Within HSE06, LaPt3P (P4mm, #99) is found to have a density of states within about 0.2 eV of the Fermi energy of 0.445 states/eV per atom, a G_Hill of 64.70 GPa, a Young's modulus (Voigt–Reuss–Hill average) of 172.0 GPa, an elastic stiffness constant C11 of 227.1 GPa, an elastic stiffness constant C12 of 125.3 GPa and an elastic stiffness constant C13 of 134.6 GPa.